Calculated properties

compound & space group & case & theory & remark & energy of defect formation with the Fermi level at the gap centre [eV] & stable charge state q at midgap E$_F$ [e] & defect formation energy of the +1 charge state for E$_F$ at the valence band edge [eV] & defect formation energy of the 0 charge state for E$_F$ at the valence band edge [eV] & defect formation energy of the -1 charge state for E$_F$ at the valence band edge [eV] & defect formation energy of the -2 charge state for E$_F$ at the valence band edge [eV] \\
\hline
monoclinic hafnium oxide & P2$_1$/c & Co dopant on a Hf site ($\mathrm{Co_{Hf}}$), with the pure elements as reservoirs & HSE06 & a hybrid suits this metal reservoir poorly; not checked against measurements & 7.22 & -2 & 9.47 & 9.92 & 10.75 & 12.90 \\